Simulation summary

We ran r2SCAN+rVV10 on rescaled rev-vdW-DF2 geometries on interstitial H in the Cu(111) subsurface (least tightly bound of 5 adsorbed H per cell (9.9 per nm²), incorporated at its most favorable site up to 2.15 Å into the slab, with the others kept on the surface) (remark: the same calculation in rev-vdW-DF2 missed its lab check on pure metals) and found that its ΔE relative to on-surface H is 0.66 eV.

When subsurface H interstitial at the Si-terminated IrSi(011) surface (axes b < a < c, the most weakly bound atom of an adsorbed layer of 10.2 H atoms/nm² (8 per cell), with the others left on the surface, most stable site up to 2.15 Å deep) is calculated with rev-vdW-DF2 (remark: this method missed its lab check on pure metals), the ΔE relative to on-surface H is 1.29 eV.